Computed values

According to r2SCAN with HSE06 band edges, a Nb dopant on a Hf site in Hf3ZrO8 in I-42m (Wyckoff position 2a (0, 0, 0)) has a trap level E_t − E_v (0/+) of 4.23 eV, a donor ionization energy (0/+) of 1.93 eV and a trap depth E_c − E_t (-/0) of 1.54 eV.
At the HSE06 hybrid DFT level, interstitial H in SrCaSn in Pnma (remark: further charges may be stable) shows a trap level E_t − E_v (-/+) of 0.09 eV and a trap depth E_c − E_t (-/+) of 0.58 eV.
According to evGW0, pyrite-type RuS2 in Pa-3 (on the r2SCAN structure) has a calculated min. direct gap of 1.42 eV. As measured, it has a smallest direct gap of 1.85 eV.
According to r2SCAN meta-GGA, Sc2MgAu in P4/mmm has a principal EFG component V_zz at the Au site of 20.3 ×10²¹ V/m², an asymmetry parameter η of the Au EFG tensor of 0.00, a magnitude of the Au quadrupole coupling constant of 269 MHz and a highest Au NQR frequency of 134 MHz.